First-principles data

GeSe2 with an amorphous structure, reaction Ge-Se + HCl → Ge-Cl + H-Se of one molecule with one Ge-Se bond, local geometry of one site selected for a low transition state: Ge–Se 2.44 Å, Ge–Se–Ge 94°, 2 Se nearest neighbours at the attacked Ge, 2 Ge at the leaving Se by r2SCAN on r2SCAN+rVV10 geometries (remark: not checked against measurements; a learned potential made the glass) -> energy of the pre-reaction complex relative to the gas-phase molecule and the bare glass 0.10 eV
MgSiO3 with an amorphous structure, reaction Mg-O + NH3 → Mg-NH2 + H-O of one molecule with one Mg-O bond, at one typical 1.96 Å bond of the attacked MgO4 unit, leaving-group O attached to 1 Si and 3 Mg, its other bonds at 90°, 95° and 156° to this one by r2SCAN+rVV10 (remark: not checked against measurements; a learned potential made the glass; other bonds change too; the search is unsure in glasses with a metal) -> energy of the pre-reaction complex relative to the gas-phase molecule and the bare glass 0.71 eV